Formula, Space group, System, Method, Remark, Result
SrGe2O, P6_3mc, -, "r2SCAN with independent particles and r2SCAN's gap, where absorption reaches 1 per μm", -, photon energy at which the absorption coefficient reaches 1 μm⁻¹ 1.05 eV
LuAs2P3, P21/m, "gap: G0W0, wavelength: 1064, thickness: 500", "r2SCAN with independent particles and G0W0's gap, where absorption reaches 1 per μm", "by direct transitions alone, 0.44 eV above the indirect gap", photon energy at which the absorption coefficient reaches 1 μm⁻¹ 1.05 eV
Bi(NH2)S, Immm, -, "r2SCAN with independent particles and optB86b-vdW's gap, where absorption reaches 1 per μm", -, photon energy at which the absorption coefficient reaches 1 μm⁻¹ 1.00 eV
K2TeCl4, P4/mmm, -, "an independent-particle absorption spectrum (r2SCAN, shifted to HSE06's gap)", "by direct transitions alone, 2.43 eV above the indirect gap", photon energy at which the absorption coefficient reaches 1 μm⁻¹ 4.54 eV
SbSI, P3m1, "gap: own, wavelength: 589, thickness: 500", "r2SCAN+D4 with independent particles and r2SCAN+D4's gap, where absorption reaches 1 per μm", -, photon energy at which the absorption coefficient reaches 1 μm⁻¹ 1.75 eV
PtGeS, Pca2_1, -, "an independent-particle absorption spectrum (r2SCAN, shifted to HSE06's gap)", "by direct transitions alone, 0.58 eV above the indirect gap", photon energy at which the absorption coefficient reaches 1 μm⁻¹ 1.96 eV
Ra3Ga2Se6, C2/c, -, "r2SCAN+rVV10 with independent particles and HSE06's gap, where absorption reaches 1 per μm", -, photon energy at which the absorption coefficient reaches 1 μm⁻¹ 3.04 eV
MgBe2P2, P-3m1, -, "r2SCAN with independent particles and HSE06's gap, where absorption reaches 1 per μm", "by direct transitions alone, 2.51 eV above the indirect gap", photon energy at which the absorption coefficient reaches 1 μm⁻¹ 3.80 eV
ZnP2S3, P-1, -, "r2SCAN+rVV10 with independent particles and HSE06's gap, where absorption reaches 1 per μm", "by direct transitions alone, 0.05 eV above the indirect gap", photon energy at which the absorption coefficient reaches 1 μm⁻¹ 1.59 eV
Ge2TeSe, R-3m, "gap: G0W0, wavelength: 1064, thickness: 500", "r2SCAN with independent particles and G0W0's gap, where absorption reaches 1 per μm", "by direct transitions alone, 0.44 eV above the indirect gap", photon energy at which the absorption coefficient reaches 1 μm⁻¹ 0.92 eV
Cs2VOF5, I4mm, "gap: HSE06, wavelength: 247, thickness: 500", "r2SCAN with independent particles and HSE06's gap, where absorption reaches 1 per μm", -, photon energy at which the absorption coefficient reaches 1 μm⁻¹ 5.88 eV
Mg2BeP2, P3m1, -, "r2SCAN with independent particles and HSE06's gap, where absorption reaches 1 per μm", "by direct transitions alone, 1.40 eV above the indirect gap", photon energy at which the absorption coefficient reaches 1 μm⁻¹ 2.83 eV
RbNbS3, Cmc21, "gap: HSE06, wavelength: 589, thickness: 500", "r2SCAN with independent particles and HSE06's gap, where absorption reaches 1 per μm", -, photon energy at which the absorption coefficient reaches 1 μm⁻¹ 1.94 eV
BaZnAsH, P4/nmm, -, "r2SCAN with independent particles and r2SCAN's gap, where absorption reaches 1 per μm", -, photon energy at which the absorption coefficient reaches 1 μm⁻¹ 1.92 eV
Rb2Te2, Pbam, "gap: HSE06, wavelength: 500, thickness: 500", "r2SCAN+rVV10 with independent particles and HSE06's gap, where absorption reaches 1 per μm", "by direct transitions alone, 0.59 eV above the indirect gap", photon energy at which the absorption coefficient reaches 1 μm⁻¹ 2.23 eV
CsBr4Cl, Cmcm, -, "r2SCAN+rVV10 with independent particles and HSE06's gap, where absorption reaches 1 per μm", "by direct transitions alone, 0.42 eV above the indirect gap", photon energy at which the absorption coefficient reaches 1 μm⁻¹ 3.47 eV
antifluorite Mg2Ge, Fm-3m, -, "r2SCAN with independent particles and G0W0's gap, where absorption reaches 1 per μm", "by direct transitions alone, 1.24 eV above the indirect gap", photon energy at which the absorption coefficient reaches 1 μm⁻¹ 2.00 eV
AuCN, P6mm, -, "r2SCAN with independent particles and rev-vdW-DF2's gap, where absorption reaches 1 per μm", "by direct transitions alone, 0.38 eV above the indirect gap", photon energy at which the absorption coefficient reaches 1 μm⁻¹ 1.44 eV
RbNbSeS2, Cc, -, "an independent-particle absorption spectrum (r2SCAN+rVV10, shifted to HSE06's gap)", -, photon energy at which the absorption coefficient reaches 1 μm⁻¹ 1.45 eV; electronic contribution to the relative permittivity at the independent-particle level 7.88; polarization-dependent absorption edge shift 0.41 eV; calculated optical absorption edge minus bandgap 0.69 eV
Th3ZrO8, I-42m, -, "an independent-particle absorption spectrum (r2SCAN, shifted to HSE06's gap)", -, photon energy at which the absorption coefficient reaches 1 μm⁻¹ 6.26 eV; electronic contribution to the relative permittivity at the independent-particle level 4.23; Δn(ω→0) in the IPA 0.006; n(0) (IPA) 2.06; birefringence at 589 nm (if below the direct band gap) 0.006; refractive index at 589 nm (for photon energies below the direct gap) 2.09
GaSbO4, Cmmm, "gap: HSE06, wavelength: 589, thickness: 500", "r2SCAN with independent particles and HSE06's gap, where absorption reaches 1 per μm", -, photon energy at which the absorption coefficient reaches 1 μm⁻¹ 3.80 eV
LiAlSn2As4, I-4, -, "r2SCAN+rVV10 with independent particles and HSE06's gap, where absorption reaches 1 per μm", -, photon energy at which the absorption coefficient reaches 1 μm⁻¹ 1.40 eV
LaOBr3, Cmc2_1, -, "r2SCAN+rVV10 with independent particles and HSE06's gap, where absorption reaches 1 per μm", 0.70 eV above the gap, photon energy at which the absorption coefficient reaches 1 μm⁻¹ 3.31 eV
WO(P2O7), C2/m, -, "r2SCAN+rVV10 with independent particles and HSE06's gap, where absorption reaches 1 per μm", 0.48 eV above the gap, photon energy at which the absorption coefficient reaches 1 μm⁻¹ 4.10 eV